Task: estimate the transition-state theory on optB88-vdW//r2SCAN+rVV10 result for MoOF4 adsorbed on methylated amorphous SiO$_{2}$ with 2.8 Si-CH$_{3}$/nm² and 1.4 OH/nm² (model of SiOCH) (in-plane cell area 1.45 nm²) (remark: not checked against measurements; one patch of a glass that a learned potential made; the slab may have a lower form).
Answer: Arrhenius activation energy for molecular desorption (250 °C) 0.77 eV, log10(k$_{des}$/s⁻¹) for molecular desorption at 150 °C 7.9, log10(k$_{des}$/s⁻¹) for molecular desorption at 250 °C 9.6, log10(k$_{des}$/s⁻¹) for molecular desorption at 350 °C 10.8 and log10(k$_{des}$/s⁻¹) for molecular desorption at 450 °C 11.7